1. FeIr4In3 in P4/mmm, biaxially strained by +2.4% in the (001) plane, cell otherwise fixed: HSE06 magnetization M 0.6 μ_B/atom
2. Fe7InN2 in P4/mmm: r2SCAN magnetization M 1.7 μ_B/atom
3. Sr2CoZnO2Te2 in P3m1: LDA magnetization M 0.3 μ_B/atom
4. RuCo3CuAl3 in P4mm: HSE06 magnetization M 0.6 μ_B/atom
5. AgCo4Ni3 in P3m1, (0001) plane strained biaxially by -1.5%: optB88-vdW magnetization M 1.0 μ_B/atom
6. NpNi2 in R-3m: r2SCAN magnetization M 0.0 μ_B/atom [measured: NpNi2 (Laves phase, Fd-3m): saturation moment per atom = 0.367 μB (polycrystal, 5 K, extrapolated to saturation)]
7. Mn3Pt5 in P2/m, +1% biaxial strain in the (001) plane: HISS magnetization M 0.0 μ_B/atom
8. Y2FeC2 in C2/m, biaxially strained by +3% in the (001) plane, cell otherwise fixed: r2SCAN (remark: doubtful: the cells may be in different spin or electronic states, so their differences needn't come from the stated change) magnetization M 0.3 μ_B/atom
9. TiVCr2N4 in Pmm2, at 3 GPa: r2SCAN (remark: doubtful) magnetization M 0.4 μ_B/atom
10. Co6BGa2 in P-62m: PBEsol magnetization M 0.7 μ_B/atom
11. FePt2Rh in I-4m2: HSE06 magnetization M 1.3 μ_B/atom
12. Co4Ag3 in R-3m, uniaxially strained by +1.5% along [11-20]: r2SCAN magnetization M 1.1 μ_B/atom
13. CsCrTe2 in R3m, (0001) plane strained biaxially by -1%: HSE06 magnetization M 0.8 μ_B/atom
14. FeGe2F6 in P-1, -3% biaxial strain in the (001) plane, other dimensions held: rev-vdW-DF2 magnetization M 0.4 μ_B/atom
15. LaNi2S4 in I4_1/a: vdW-DF magnetization M 0.1 μ_B/atom
16. Ba3Mn2FeO9 in P3m1, (0001) plane strained biaxially by -0.75%: PBEsol magnetization M 0.3 μ_B/atom